SnTcF6 [R-3, rhombohedral] by r2SCAN meta-GGA → electric field gradient V_zz at F 11.7 ×10²¹ V/m², asymmetry parameter of the electric field gradient at F 0.19